DFT results

compound  case  functional  remark  reactive adsorption energy from the gas (negative if exothermic) [eV]
SiF₄ on the rutile SnO₂ (110) surface, bare  coverage 0.78 per nm², reacted: split into SiF3 (on O and Sn) and F (on Sn), 1 Si-F bond opened  rev-vdW-DF2//r2SCAN+rVV10  not checked against measurements; depends on the slab's thickness; other products may be lower  -1.72